Calculated properties

crystal; system; functional; remark; stable charge across the gap of amorphous ZrO2 [e]
an O vacancy with added 2 F near the interface of amorphous ZrO2 on amorphous SiO2; 1.2 Å into the amorphous ZrO2 from interface 1; r²SCAN; "one site in one model; shallow levels aren't counted"; 0.00